When Mg-doped monoclinic Hf₀.₅Zr₀.₅O₂ (P21/c) with 3.12% of cation sites doped, charge-compensating O vacancies on 1.56% of O sites and uncompensated O vacancies on a further 3.12% (unstressed, disorder represented by a single Zr₁₆Hf₁₅MgO₆₁ quasirandom cell) is calculated with HSE06 hybrid DFT (remark: not checked against measurements), the tr(ε^S)/3 (static, relative) is 18.2, the average ion-clamped dielectric constant ε_∞ is 4.69, the lowest principal low-frequency permittivity at constant strain, electronic plus ionic is 15.3, the intermediate principal value of the clamped static dielectric tensor is 18.7 and the highest principal static relative permittivity at constant strain is 20.4.
When polar orthorhombic (Pca21) ZrO₂ with Sc on 6.25% of the cation sites and F on 3.12% of the anion sites (unstressed, disorder represented by a single Zr₃₀Sc₂O₆₂F₂ quasirandom cell) is calculated with DFT (PBEsol), the tr(ε^S)/3 (static, relative) is 25.5, the static relative permittivity ε_r along the long axis a at constant strain is 22.1, the clamped static relative permittivity along b is 27.5 and the polar-axis (c) static dielectric constant, strain-clamped is 27.0.
When polar Pca2₁ orthorhombic ZrO₂ ((101) layer biaxially strained by 0%) is calculated with DFT (PBEsol) (remark: not checked against measurements), the tr(ε^S)/3 (static, relative) is 26.3, the clamped out-of-plane dielectric constant of the film (static) is 25.1, the average ion-clamped dielectric constant ε_∞ is 5.52, the static relative permittivity ε_r along the long axis a at constant strain is 22.6, the clamped static relative permittivity along b is 29.0 and the polar-axis (c) static dielectric constant, strain-clamped is 27.4.
We ran r2SCAN+rVV10 on ZrO₂:Ce (6.25 cat%) in the monoclinic P21/c phase (epitaxial constraint: polar phase (001), biaxial strain +1%, orientation of lowest energy for this phase, 1 SQS, Zr₃₀Ce₂O₆₄) (remark: not checked against measurements) and found that its tr(ε^S)/3 (static, relative) is 21.5, its ε_⊥ at constant strain (long axis ∥ film normal, twofold axis in the film plane) is 17.8, its average ion-clamped dielectric constant ε_∞ is 5.04, its lowest principal low-frequency permittivity at constant strain, electronic plus ionic is 17.5, its intermediate principal value of the clamped static dielectric tensor is 23.0 and its highest principal static relative permittivity at constant strain is 23.9.
We ran DFT-LDA on TiO₂ anatase ((001) film strained 50% of the way to the lattice of SrVO3, space group I41/amd, the ideal anatase cell's axes a ≤ b, single domain at 0 K and fixed strain) (remark: the same calculation in r2SCAN+rVV10 missed its lab check) and found that its Tr(ε_static)/3 is 48.2, its static relative permittivity along the film normal is 27.3, its ε_s along a is 58.6, its static relative permittivity along the b axis is 58.6 and its static dielectric tensor component ε_cc is 27.3.
When rutile TiO₂ with 3 Ti replaced by Ge in a supercell of 8 formula units (one quasi-random cell, stress-free, space group C2/m, the ideal rutile cell's axes a ≤ b, single domain at 0 K and fixed strain) is calculated with DFT-LDA (remark: the same calculation in r2SCAN+rVV10 missed its lab check; undoped rutile TiO2 comes out much too soft), the Tr(ε_static)/3 is 50.1, the ε_s along a is 53.6, the static relative permittivity along the b axis is 53.6 and the static dielectric tensor component ε_cc is 43.2.
We ran r2SCAN+rVV10 with PBEsol's Born charges and ε∞ on a rutile TiO₂ supercell (16 formula units) containing 1 oxygen vacancy and 2 Ga substituting for Ti (stress-free monoclinic cell (Cm), most stable ordering examined, axes of the rutile prototype with a ≤ b, constant-strain values for one domain at 0 K) (remark: this method missed its lab check; a very soft mode makes the permittivity uncertain along one axis; functionals disagree on how polar it is; the cell is polar, so this may be a frozen ferroelectric's response; undoped rutile TiO2 comes out much too soft) and found that its Tr(ε_static)/3 is 262, its ε_s along a is 145, its static relative permittivity along the b axis is 145 and its static dielectric tensor component ε_cc is 496.
When the polar Pca2₁ phase of ZrO₂ with 6.25 cat.% Si (unstressed, disorder represented by a single Zr₃₀Si₂O₆₄ quasirandom cell) is calculated with r2SCAN meta-GGA (remark: the polar phase is strongly distorted), the tr(ε^S)/3 (static, relative) is 27.8, the static relative permittivity ε_r along the long axis a at constant strain is 20.2, the clamped static relative permittivity along b is 30.8 and the polar-axis (c) static dielectric constant, strain-clamped is 32.4.
We ran DFT (PBEsol) on Ge-doped m-Hf₀.₅Zr₀.₅O₂ (space group P21/c), 6.25 cat.% Ge, with uncompensated O vacancies at 1.56% of O sites (unstressed, disorder represented by a single Hf₁₅Zr₁₅Ge₂O₆₃ quasirandom cell) (remark: not checked against measurements) and found that its tr(ε^S)/3 (static, relative) is 19.4, its average ion-clamped dielectric constant ε_∞ is 5.18, its lowest principal low-frequency permittivity at constant strain, electronic plus ionic is 16.5, its intermediate principal value of the clamped static dielectric tensor is 19.8 and its highest principal static relative permittivity at constant strain is 21.8.
We ran DFT-LDA on RP-phase Ba₂HfO₄ ((001) layer, +2% equibiaxial strain, P42/ncm monodomain, Ruddlesden-Popper aristotype axes a ≤ b, constant-strain conditions at 0 K) (remark: not checked against measurements; functionals give different space groups) and found that its Tr(ε_static)/3 is 41.7, its static relative permittivity along the film normal is 17.0, its ε_s along a is 54.1, its static relative permittivity along the b axis is 54.1 and its static dielectric tensor component ε_cc is 17.0.
We ran r2SCAN meta-GGA on P42/nmc tetragonal ZrO₂, La on 18.8% of cation sites, compensating O vacancies on 4.69% of O sites (unstressed, disorder represented by a single Zr₂₆La₆O₆₁ quasirandom cell) (remark: the same calculation in r2SCAN+rVV10 missed its lab check; the tetragonal cell is distorted, and is tetragonal only on average; nearer to cubic than to tetragonal) and found that its tr(ε^S)/3 (static, relative) is 32.1, its lowest principal low-frequency permittivity at constant strain, electronic plus ionic is 28.0, its intermediate principal value of the clamped static dielectric tensor is 30.8 and its highest principal static relative permittivity at constant strain is 37.6.
We ran r2SCAN meta-GGA on ZrO₂:Ti (6.25 cat%) in the monoclinic P21/c phase (epitaxial constraint: polar phase (111), biaxial strain +2%, orientation of lowest energy for this phase, 1 SQS, Zr₃₀Ti₂O₆₄) (remark: not checked against measurements) and found that its tr(ε^S)/3 (static, relative) is 23.4, its static κ normal to the film at fixed strain, with the long axis about 55° and the 2-fold axis about 55° off the film normal and the normal in the obtuse angle is 24.3, its average ion-clamped dielectric constant ε_∞ is 5.12, its lowest principal low-frequency permittivity at constant strain, electronic plus ionic is 18.5, its intermediate principal value of the clamped static dielectric tensor is 25.3 and its highest principal static relative permittivity at constant strain is 26.3.
When perovskite (SrTiO₃)_8 containing 2 Sr-site La and 2 Ti-site Sc (one quasi-random cell, stress-free, space group Cc, pseudocubic axes a ≤ b ≤ c, single domain at 0 K and fixed strain) is calculated with r2SCAN+rVV10 with PBEsol's Born charges and ε∞ (remark: this method missed its lab check; the cell is polar, so this may be a frozen ferroelectric's response; omits the quantum motion that keeps real SrTiO3 non-polar), the Tr(ε_static)/3 is 77.3, the ε_s along a is 74.3, the static relative permittivity along the b axis is 74.3 and the static dielectric tensor component ε_cc is 83.2.
We ran DFT (PBEsol) on polar Pca2₁ Hf₀.₅Zr₀.₅O₂ containing Sb on 12.5% of cation sites together with compensating O-site vacancies on 3.12% of O sites (unstressed, disorder represented by a single Hf₁₄Zr₁₄Sb₄O₆₂ quasirandom cell) and found that its tr(ε^S)/3 (static, relative) is 28.4, its static relative permittivity ε_r along the long axis a at constant strain is 24.3, its clamped static relative permittivity along b is 29.5 and its polar-axis (c) static dielectric constant, strain-clamped is 31.4.
We ran DFT (PBEsol) on anatase TiO₂:Be,H (1 Be replacing Ti, 2 interstitial H, 8-formula-unit cell) (lowest-energy configuration in the search, zero-stress geometry, symmetry P1, a ≤ b along the parent anatase axes, single-domain crystal at constant strain, 0 K) (remark: the same calculation in r2SCAN+rVV10 missed its lab check) and found that its Tr(ε_static)/3 is 37.1, its ε_s along a is 37.0, its static relative permittivity along the b axis is 50.0 and its static dielectric tensor component ε_cc is 24.3.
When the P21/c monoclinic phase of Hf₀.₅Zr₀.₅O₂ with Sc dopants on 3.12% of cation sites and P co-dopants on 3.12% (unstressed, disorder represented by a single Hf₁₅Zr₁₅ScPO₆₄ quasirandom cell) is calculated with DFT (PBEsol), the tr(ε^S)/3 (static, relative) is 19.5, the lowest principal low-frequency permittivity at constant strain, electronic plus ionic is 16.6, the intermediate principal value of the clamped static dielectric tensor is 20.4 and the highest principal static relative permittivity at constant strain is 21.7.
We ran r2SCAN+rVV10 on tetragonal (P42/nmc) ZrO₂ doped with Sn on 3.12% of the cation sites, plus uncompensated vacancies on 3.12% of the O sites (unstressed, disorder represented by a single Zr₃₁SnO₆₂ quasirandom cell) (remark: this method missed its lab check) and found that its tr(ε^S)/3 (static, relative) is 46.0, its lowest principal low-frequency permittivity at constant strain, electronic plus ionic is 19.8, its intermediate principal value of the clamped static dielectric tensor is 55.1 and its highest principal static relative permittivity at constant strain is 63.2.
When monoclinic (P21/c) Hf0.5Zr0.5O2 with Ce on 12.5% of the cation sites (clamped to the polar phase's (001) plane at 0% biaxial strain, in its own lowest orientation, one quasi-random Hf14Zr14Ce4O64 cell) is calculated with DFT-LDA (remark: not checked against measurements), the tr(ε^S)/3 (static, relative) is 20.1, the ε_⊥ at constant strain (long axis ∥ film normal, twofold axis in the film plane) is 17.1, the average ion-clamped dielectric constant ε_∞ is 5.46, the lowest principal low-frequency permittivity at constant strain, electronic plus ionic is 16.9, the intermediate principal value of the clamped static dielectric tensor is 21.0 and the highest principal static relative permittivity at constant strain is 22.3.
When P42/nmc-phase Hf₀.₅Zr₀.₅O₂ (tetragonal) (epitaxial constraint: polar phase (111), biaxial strain 0%, orientation of lowest energy for this phase, 1 SQS, Hf₁₆Zr₁₆O₆₄) is calculated with r2SCAN+rVV10 (remark: this method missed its lab check; functionals disagree widely), the tr(ε^S)/3 (static, relative) is 61.1, the static permittivity normal to the film at fixed strain, with its fourfold axis at about 55° to the film's normal is 66.4, the lowest principal low-frequency permittivity at constant strain, electronic plus ionic is 17.5, the intermediate principal value of the clamped static dielectric tensor is 73.4 and the highest principal static relative permittivity at constant strain is 92.5.
When P42/nmc tetragonal HfO₂, Lu on 12.5% of cation sites, compensating O vacancies on 3.12% of O sites (unstressed, disorder represented by a single Hf₂₈Lu₄O₆₂ quasirandom cell) is calculated with DFT-LDA (remark: the same calculation in r2SCAN+rVV10 missed its lab check), the tr(ε^S)/3 (static, relative) is 36.9, the lowest principal low-frequency permittivity at constant strain, electronic plus ionic is 22.8, the intermediate principal value of the clamped static dielectric tensor is 38.4 and the highest principal static relative permittivity at constant strain is 49.6.
When P42/nmc tetragonal Hf₀.₅Zr₀.₅O₂, Be on 3.12% of cation sites, compensating O vacancies on 1.56% of O sites (unstressed, disorder represented by a single Zr₁₆Hf₁₅BeO₆₃ quasirandom cell) is calculated with HSE06 hybrid DFT (remark: the same calculation in r2SCAN+rVV10 missed its lab check; the tetragonal cell is distorted, and is tetragonal only on average; the cell is held, and may deform if free), the tr(ε^S)/3 (static, relative) is 41.9, the lowest principal low-frequency permittivity at constant strain, electronic plus ionic is 19.8, the intermediate principal value of the clamped static dielectric tensor is 43.3 and the highest principal static relative permittivity at constant strain is 62.5.
When Sr₄Ti₃O₁₀:Zr (Ruddlesden-Popper structure, 1 Zr in place of Ti per 2 f.u.) (stress-free, space group C2/m, the ideal Ruddlesden-Popper cell's axes a ≤ b, single domain at 0 K and fixed strain) is calculated with DFT-LDA (remark: the same calculation in r2SCAN+rVV10 missed its lab check), the Tr(ε_static)/3 is 101, the ε_s along a is 130, the static relative permittivity along the b axis is 131 and the static dielectric tensor component ε_cc is 39.9.
When the P21/c monoclinic phase of HfO₂ with Y dopants on 6.25% of cation sites and Ta co-dopants on 6.25% (unstressed, disorder represented by a single Hf₂₈Y₂Ta₂O₆₄ quasirandom cell) is calculated with r2SCAN meta-GGA, the tr(ε^S)/3 (static, relative) is 18.3, the lowest principal low-frequency permittivity at constant strain, electronic plus ionic is 14.9, the intermediate principal value of the clamped static dielectric tensor is 19.1 and the highest principal static relative permittivity at constant strain is 20.8.
We ran r2SCAN+rVV10 with PBEsol's Born charges and ε∞ on Gd-doped, O-deficient anatase TiO₂ (2 Gd_Ti + 1 V_O in 12 f.u.) (lowest-energy configuration in the search, zero-stress geometry, symmetry P1, a ≤ b along the parent anatase axes, single-domain crystal at constant strain, 0 K) (remark: this method missed its lab check; the anatase cell is partly reconstructed) and found that its Tr(ε_static)/3 is 29.5, its ε_s along a is 25.8, its static relative permittivity along the b axis is 31.8 and its static dielectric tensor component ε_cc is 30.9.